{"formula": "monoclinic GaAl₃As₃Sb", "sg": "No. 8", "xc": "PBE+D3(BJ)", "directionally averaged hole effective mass (harmonic mean) [m0]": 0.190}
{"formula": "ZrSn₂Se₆", "case": "sheet", "xc": "rSCAN", "directionally averaged hole effective mass (harmonic mean) [m0]": 0.305}
{"formula": "Al6P3As2Sb", "sg": "C2", "xc": "GGA-PBEsol", "directionally averaged hole effective mass (harmonic mean) [m0]": 0.273}
{"formula": "CsK3Li2La2Cl12", "sg": "P-4m2", "xc": "optB88-vdW", "remark": "doubtful", "directionally averaged hole effective mass (harmonic mean) [m0]": 1.998}
{"formula": "orthorhombic InGaAlP₃", "sg": "No. 44", "xc": "GGA-PBE", "directionally averaged hole effective mass (harmonic mean) [m0]": 0.229, "G_VRH [GPa]": 41.73, "E_VRH [GPa]": 105.0, "isotropic Poisson ratio (VRH)": 0.258, "hardness (Vickers, empirical estimate) [GPa]": 6.301}
{"formula": "spinel MgIn2O4", "sg": "Fd-3m", "xc": "r²SCAN", "directionally averaged hole effective mass (harmonic mean) [m0]": 1.427, "G_VRH [GPa]": 65.06, "E_VRH [GPa]": 170.2, "single-crystal elastic constant C11 [GPa]": 213.7, "single-crystal elastic constant C12 [GPa]": 114.8, "single-crystal elastic constant C44 [GPa]": 78.15}
{"formula": "orthorhombic SrPbHfTiO₆", "sg": "No. 25", "xc": "PBEsol+U", "directionally averaged hole effective mass (harmonic mean) [m0]": 0.545}
{"formula": "InGa2Al3P6", "sg": "P31m", "xc": "PBE+D3(BJ)", "directionally averaged hole effective mass (harmonic mean) [m0]": 0.305}
{"formula": "trigonal Sc₂InY₃Al₆N₁₂", "sg": "No. 157", "xc": "SCAN", "directionally averaged hole effective mass (harmonic mean) [m0]": 1.123}
{"formula": "monoclinic Al₃Ga₃As₄P₂", "sg": "No. 8", "xc": "GGA-PBEsol", "directionally averaged hole effective mass (harmonic mean) [m0]": 0.208, "alloy formation enthalpy from the Cm parent compounds AlGaAs₂ and AlGaP₂ [meV/atom]": 12.12}
{"formula": "Mg9Zn2CdO12", "sg": "C2/m", "xc": "GGA-PBE", "directionally averaged hole effective mass (harmonic mean) [m0]": 1.076, "alloy formation enthalpy from the R-3m parent compounds Mg₃ZnO₄ and Mg₃CdO₄ [meV/atom]": 10.82}
{"formula": "rhombohedral MgZnO₂", "sg": "No. 166", "xc": "GGA-PBEsol", "directionally averaged hole effective mass (harmonic mean) [m0]": 1.063}
{"formula": "cubic Ba₄Se₃S", "sg": "No. 221", "xc": "GGA-PBE", "directionally averaged hole effective mass (harmonic mean) [m0]": 0.513, "G_VRH [GPa]": 21.91, "E_VRH [GPa]": 54.95, "max. Γ phonon freq. (computed cell) [1/cm]": 128.1, "alloy formation enthalpy from the Fm-3m parent compounds BaS and BaSe [meV/atom]": 9.043, "isotropic Poisson ratio (VRH)": 0.254}
{"formula": "monoclinic Sn₂PtS₃Se₃", "sg": "No. 8", "case": "sheet, 1 ML", "xc": "GGA-PBE", "directionally averaged hole effective mass (harmonic mean) [m0]": 0.403}
{"formula": "trigonal ScGaN₂", "sg": "No. 156", "xc": "GGA-PBE", "directionally averaged hole effective mass (harmonic mean) [m0]": 2.637, "G_VRH [GPa]": 58.90, "E_VRH [GPa]": 155.8, "single-crystal elastic constant C11 [GPa]": 244.9, "single-crystal elastic constant C12 [GPa]": 107.8, "single-crystal elastic constant C13 [GPa]": 106.0}
{"formula": "tetragonal AlInGa₆As₈", "sg": "No. 121", "xc": "LDA", "directionally averaged hole effective mass (harmonic mean) [m0]": 0.085, "alloy formation enthalpy from the P-4m2 parent compounds InGa₃As₄ and AlGa₃As₄ [meV/atom]": -0.774}
{"formula": "InAlN2", "sg": "Cm", "xc": "GGA-PBE", "remark": "doubtful", "directionally averaged hole effective mass (harmonic mean) [m0]": 0.494}
{"formula": "Cs2SnBr5Cl", "sg": "I4mm", "xc": "GGA-PBEsol", "remark": "doubtful", "directionally averaged hole effective mass (harmonic mean) [m0]": 1.079}
{"formula": "trigonal ZrAsBr", "sg": "No. 156", "case": "sheet, 3-layer", "xc": "LDA", "remark": "doubtful", "directionally averaged hole effective mass (harmonic mean) [m0]": 0.831}
{"formula": "tetragonal Pb₄Zr₂TiSnO₁₂", "sg": "No. 107", "xc": "GGA-PBEsol", "directionally averaged hole effective mass (harmonic mean) [m0]": 0.635}
{"formula": "Ba4Zr2HfPbO12", "sg": "I4/mmm", "xc": "mBJ", "remark": "doubtful", "directionally averaged hole effective mass (harmonic mean) [m0]": 2.071}
{"formula": "In2ClBr", "sg": "Amm2", "xc": "rev-vdW-DF2", "directionally averaged hole effective mass (harmonic mean) [m0]": 0.330, "G_VRH [GPa]": 7.95, "E_VRH [GPa]": 20.73, "isotropic Poisson ratio (VRH)": 0.304}
{"formula": "monoclinic La₂YScO₆", "sg": "No. 8", "xc": "LDA", "remark": "doubtful", "directionally averaged hole effective mass (harmonic mean) [m0]": 2.309}
{"formula": "Pb5S4Se", "sg": "C2/m", "xc": "RPBE", "remark": "doubtful", "directionally averaged hole effective mass (harmonic mean) [m0]": 0.152}